Relaxed structures from a DFT study of these cases:
- an N vacancy with added 2 H near the interface of Si3N4 on the polar faces of GaN
- an N vacancy near the interface of Si3N4 on the polar faces of GaN

They can include metastable forms and reference structures, such as a clean host or a free molecule. Learned potentials proposed many of the starting structures, and made any amorphous part.

A periodic cell (Ga75H23N145Si50, charge -2, net moment 1 μB), relaxed in HSE06:
293
Lattice="11.4786 0 0 -0.4415 11.4701 0 -0.2932 -0.2245 23.9293" pbc="T T T"
H 7.269 10.118 0.068
N 10.148 1.212 0.439
N 0.009 6.626 0.529
N 9.168 4.401 0.676
N 6.127 4.958 0.749
N 1.673 0.422 0.831
N 6.99 1.935 0.789
N 3.829 2.706 0.822
N 0.745 3.555 0.825
N 3.03 5.764 0.83
N 2.145 8.848 0.816
N 10.52 9.625 0.789
N 4.291 11.079 0.762
N 5.247 8.062 0.91
N 8.262 7.372 0.971
N 7.397 10.336 1.045
Ga 8.726 2.485 1.264
Ga 9.207 10.948 1.342
Ga 6.532 0.239 1.445
Ga 3.36 0.892 1.448
Ga 0.389 1.665 1.361
Ga 5.689 3.145 1.404
Ga 10.937 4.868 1.418
Ga 4.726 6.239 1.402
Ga 1.768 7.021 1.36
Ga 10.107 7.835 1.368
Ga 0.825 10.175 1.391
Ga 2.57 4.079 1.458
Ga 7.833 5.56 1.465
Ga 3.896 9.324 1.489
Ga 6.928 8.576 1.71
N 0.342 1.733 3.33
N 8.789 2.501 3.271
N 10.958 4.828 3.335
N 4.788 6.252 3.334
N 1.683 7.084 3.337
N 10.089 7.845 3.322
N 9.198 10.924 3.312
N 6.533 0.175 3.397
N 3.461 0.949 3.386
N 5.652 3.228 3.351
N 2.551 3.982 3.39
N 7.871 5.547 3.381
N 3.868 9.377 3.384
N 0.793 10.125 3.357
N 6.899 8.57 3.615
Ga 1.675 0.448 3.987
Ga 10.081 1.229 3.997
Ga 7.009 1.974 3.967
Ga 3.894 2.728 4.021
Ga 0.791 3.501 3.999
Ga 9.202 4.266 3.994
Ga 6.094 5.006 4.004
Ga 3.01 5.784 3.977
Ga -0.057 6.599 4.018
Ga 2.106 8.864 4.017
Ga 10.52 9.644 3.994
Ga 4.332 11.153 4.042
Ga 8.333 7.333 4.064
Ga 7.437 10.399 4.058
Ga 5.031 7.998 4.269
N 7.025 1.965 5.935
N 9.226 4.284 5.944
N 6.144 4.964 5.933
N 3.018 5.772 5.936
N 1.694 0.474 5.959
N 10.12 1.253 5.958
N 3.904 2.755 5.97
N 0.816 3.514 5.954
N -0.013 6.578 5.962
N 8.465 7.346 5.982
N 2.125 8.894 5.965
N 10.563 9.663 5.953
N 7.549 10.46 5.99
N 4.329 11.231 5.977
H 5.574 9.152 6.426
Ga 4.825 6.339 6.477
H 6.129 7.377 6.54
Ga 3.942 9.379 6.526
Ga 6.574 0.181 6.598
Ga 3.448 0.989 6.615
Ga 0.396 1.749 6.626
Ga 8.771 2.501 6.585
Ga 5.687 3.222 6.58
Ga 2.584 4.024 6.601
Ga 10.992 4.798 6.591
Ga 7.882 5.579 6.561
Ga 1.763 7.09 6.582
Ga 10.186 7.881 6.614
Ga 0.835 10.17 6.628
Ga 9.277 10.949 6.628
Ga 7.168 8.665 6.702
N 8.777 2.505 8.547
N 5.684 3.245 8.543
N 7.9 5.58 8.508
N 4.798 6.309 8.5
N 1.744 7.094 8.533
N 3.918 9.351 8.516
N 6.575 0.197 8.57
N 3.469 0.976 8.581
N 0.416 1.742 8.608
N 2.597 4.025 8.566
N 11.01 4.8 8.552
N 10.157 7.913 8.57
N 7.093 8.661 8.643
N 0.851 10.164 8.605
N 9.261 10.933 8.595
Ga 9.219 4.309 9.125
Ga 6.135 5.042 9.122
Ga -0.017 6.606 9.144
Ga 5.284 8.092 9.102
Ga 4.344 11.134 9.148
Ga 10.116 1.248 9.206
Ga 7.008 1.987 9.183
Ga 3.919 2.76 9.21
Ga 0.854 3.528 9.242
Ga 3.049 5.815 9.177
Ga 8.392 7.351 9.155
Ga 2.17 8.863 9.203
Ga 7.493 10.435 9.227
Ga 1.734 0.457 9.287
Ga 10.583 9.689 9.294
N 9.217 4.344 11.061
N 6.161 4.998 11.093
N 3.028 5.81 11.14
N -0.034 6.638 11.071
N 8.382 7.373 11.072
N 5.273 8.052 11.067
N 4.304 11.094 11.105
N 10.089 1.255 11.153
N 7.011 1.968 11.163
N 3.919 2.768 11.179
N 0.849 3.539 11.246
N 2.17 8.838 11.178
N 7.464 10.412 11.195
N 1.753 0.443 11.293
N 10.586 9.749 11.338
Ga 6.501 0.161 11.716
Ga 8.791 2.569 11.701
Ga 10.977 4.874 11.651
Ga 7.888 5.623 11.716
Ga 4.821 6.261 11.691
Ga 10.122 7.906 11.744
Ga 7.024 8.592 11.696
Ga 3.957 9.279 11.73
Ga 3.535 0.973 11.836
Ga 5.693 3.238 11.765
Ga 1.7 7.058 11.813
Ga 0.376 1.727 11.855
Ga 2.622 4.066 11.913
Ga 9.163 11.009 11.881
Ga 0.956 10.111 12.006
H 0.224 1.553 13.402
N 6.105 -0.026 13.545
H 3.93 1.178 13.477
N 8.95 2.952 13.561
N 10.804 5.198 13.595
N 8.091 5.77 13.641
N 5.02 6.094 13.599
N 10.005 7.813 13.646
N 6.989 8.27 13.598
N 1.407 7.132 13.747
N 4.066 8.667 13.748
N 2.95 4.276 13.802
N 5.579 3.148 13.861
N 9.015 0.015 13.974
H -0.009 4.533 14.01
N 1.588 9.814 13.978
H 6.545 3.383 14.105
Si 9.162 4.571 14.082
Si 8.406 7.411 14.149
H 4.277 9.605 14.116
Si 5.501 7.6 14.189
Si 4.558 4.642 14.348
Si -0.211 6.833 14.268
Si 5.527 1.314 14.522
H 0.45 2.655 14.46
Si 2.394 8.335 14.484
H 9.31 10.985 14.514
Si 6.945 11.194 14.631
Si 8.812 1.72 14.724
N 0.557 3.388 15.166
N 7.216 1.384 15.268
Si 2.178 3.905 15.268
Si 0.901 10.587 15.263
N 1.515 0.796 15.511
N 9.21 4.324 15.75
N 10.677 10.635 15.686
N 3.363 2.728 15.843
N 4.635 0.438 15.902
N 10.091 1.833 15.919
N 5.695 7.64 15.906
N 8.469 7.855 15.861
N 6.581 10.173 15.93
N -0.39 6.78 16.021
N 4.696 4.822 16.085
Si 10.615 3.453 16.173
N 2.806 8.032 16.178
Si -0.107 0.797 16.279
Si 3.016 1.167 16.281
H 9.06 5.114 16.36
N 1.945 5.246 16.407
Si 7.035 8.587 16.434
Si 9.805 7.578 16.899
Si 4.38 7.92 16.901
N 1.291 10.024 16.907
Si 5.261 10.859 16.913
H 6.384 2.018 17.033
Si 4.528 3.329 16.972
Si 3.443 5.385 17.2
Si 0.488 5.743 17.158
Si -0.361 10.194 17.306
N 4.247 9.565 17.531
N 11.065 4.208 17.614
Si 2.513 9.152 17.599
N 5.676 2.335 17.702
H 6.81 6.049 17.836
N 2.576 1.353 17.922
N 10.304 8.908 17.941
N -0.149 0.31 18.003
N 9.397 6.43 18.093
N 4.063 6.688 18.1
N 6.839 0.113 18.171
N 3.497 3.993 18.196
N 7.081 8.763 18.151
H 2.028 0.616 18.336
N 0.597 6.739 18.591
H 8.736 2.138 18.663
Si 7.925 5.99 18.795
Si 2.67 2.724 18.934
Si 7.359 10.356 18.876
Si 10.055 3.886 19.046
Si 5.893 1.271 19.141
N 9.643 2.204 19.113
N 8.349 4.422 19.33
N 2.105 8.835 19.331
Si 10.36 0.682 19.419
Si 10.562 6.511 19.382
N 8.97 10.67 19.494
Si 10.099 9.293 19.639
Si 6.497 8.121 19.716
Si 4.273 6.269 19.82
N 4.969 -0.075 19.94
Si 1.597 7.256 19.938
N 1.297 3.027 19.959
N 3.815 2.281 20.107
N 10.922 4.971 20.073
N 5.421 4.894 20.164
N 7.489 6.852 20.245
N 6.392 2.474 20.346
N 2.561 5.853 20.267
N 9.881 7.772 20.321
N 4.89 7.918 20.264
N 6.633 9.749 20.314
Si 7.105 4.038 20.43
N 2.131 0.313 20.492
Si 1.116 4.649 20.613
N -0.032 9.883 20.582
Si 1.713 10.057 20.568
Si 4.891 3.355 20.747
Si 3.766 0.721 20.791
Si 4.774 9.736 20.794
Si 1.123 1.595 21.045
N 10.984 0.928 21.127
H -0.387 10.699 21.096
N 0.684 7.348 21.539
Si 8.678 7.362 21.477
H 0.144 8.21 21.494
N 3.131 9.884 21.654
Si 7.244 10.09 21.922
N 8.358 0.269 22.154
N 7.356 4.289 22.161
N 0.755 4.819 22.315
N 8.174 8.732 22.32
N 4.51 3.621 22.399
N 9.53 6.015 22.352
N 5.515 10.142 22.388
H 7.572 0.798 22.549
N 4.065 0.93 22.461
Si 9.801 1.239 22.519
N 1.668 2.299 22.523
N 10.11 3.019 22.516
H 5.485 6.096 22.552
Si -0.183 6.225 22.65
Si 8.957 4.383 22.839
Si 5.782 4.701 22.939
Si 3.418 2.396 23.039
Si 0.365 3.34 23.04
Si 4.042 10.822 22.954
H 1.902 8.624 23.726
H 10.154 9.388 23.7
H 5.054 7.914 23.829
H 7.882 7.354 23.901
